First-principles data

Q: What does r2SCAN+rVV10 give for the etch step (*Ge)3GeH + HF(g) + H2O(g) → (*Ge)3GeF + H2(g) + H2O(g) (HF replacing H, with H2O as the proton's relay) on H/Ge(111) at a coverage of one H on every top-layer Ge atom (1.25 nm² slab model)?
A: The newly formed Ge–F bond distance in the product state is 1.77 angstrom.

Q: What does r2SCAN+rVV10 give for the etch step (*Si)2(*SiH)GeF + HF(g) → (*Si)(*SiH)GeF2 + *SiH (HF breaking the Ge-Si back bond) on Si0.5Ge0.5(100)-(2×1), with one H on each dimer atom (at a site where one Ge atom starts bonded to F at 1.76, Si at 2.40, Si at 2.41, Si at 2.45 Å, 1.22 nm² cell) (remark: one random arrangement of the alloy)?
A: The d(Ge–F) of the new bond in the product is 1.74 angstrom and the d(Si–H) of the new bond in the product is 1.49 angstrom.